First-principles data

Formula, Symmetry, System, Functional, Remark, Result
wurtzite aluminum nitride, -, pair made of a nitrogen self-interstitial and boron at the aluminum position, DFT-r2SCAN, -, ε(3+/2+) − Ev -0.16 eV; ε(2+/1+) − Ev 0.57 eV; ε(1+/0) − Ev 1.12 eV; ε(0/1-) − Ev 2.18 eV
xenotime yttrium phosphate, -, carbon at the oxygen position, r2SCAN with HSE06 band edges, further charges may be stable, ε(2+/0) − Ev 2.00 eV; Ec − ε(2+/0) 5.82 eV; ε(0/1-) − Ev 4.14 eV; Ec − ε(0/1-) 3.68 eV; ε(1-/2-) − Ev 5.24 eV; Ec − ε(1-/2-) 2.58 eV
zinc-blende GaAs, F-43m, Se on As's site next to a vacancy of Ga, DFT-r2SCAN, -, ε(0/1-) − Ev 0.11 eV; ε(1-/2-) − Ev 0.34 eV
triclinic CaGe2O5, -, terbium at the calcium position, r2SCAN with HSE06 band edges, 4f levels left out, ε(1+/0) − Ev 4.58 eV; Ec − ε(1+/0) 0.04 eV
Mg3V2O8, R-3m, "F on O's site, site 18h at 0.15 0.85 0.58", r2SCAN with HSE06 band edges, -, ε(1+/0) − Ev 3.06 eV; Ec − ε(1+/0) 1.92 eV
KNaTe, Pnma, interstitial K, r2SCAN+rVV10 with HSE06 band edges, -, ε(1+/0) − Ev 2.84 eV; Ec − ε(1+/0) 0.06 eV
Rh2O3(II)-type indium(III) oxide, -, "carbon at the oxygen position, site 8d at 0.15 0.39 0.4", r2SCAN with HSE06 band edges, further charges may be stable, ε(4+/3+) − Ev 2.25 eV; Ec − ε(4+/3+) 0.22 eV; ε(3+/2+) − Ev 2.35 eV; Ec − ε(3+/2+) 0.12 eV; ε(2+/1+) − Ev 2.42 eV; Ec − ε(2+/1+) 0.06 eV
CdGa4As4Se, "R3m, no. 160", indium at the cadmium position, DFT-HSE06, -, ε(1+/0) − Ev 1.11 eV; Ec − ε(1+/0) 0.00 eV